Simulation summary

Formula & Symmetry & Functional & Magnetic moment per atom [μB per atom] \\
\hline
Cu2RhBr6 & C2/m & r2SCAN+rVV10 & 0.11 \\
MnCu$_{4}$Al & Cmmm & r²SCAN & 0.63 \\
YMg$_{30}$CoO$_{32}$ & P4/mmm & r2SCAN+U & 0.03 \\
MgMn$_{10}$N$_{8}$ & C2/m & r²SCAN & 0.00 \\
Ti$_{3}$V$_{3}$Pt$_{2}$ & R32 & r²SCAN & 0.00 \\
Rb5Te2Cl2 & Cmce & r2SCAN+rVV10 & 0.11 \\
CuMn3Cr8Se16 & R3m & r²SCAN & 1.36 \\
CrV$_{6}$Sb$_{3}$O$_{24}$ & R3 & r2SCAN+U & 0.09 \\
Cs4CuSb2Cl12 & C2/m & r2SCAN+U+rVV10 & 0.00 \\
NbCrGa & Amm2 & r²SCAN & 0.00 \\
Sc$_{8}$MgAg$_{2}$ & C2/m & r²SCAN & 0.23 \\
TiTaNbW & F$\bar{4}$3m & r²SCAN & 0.00 \\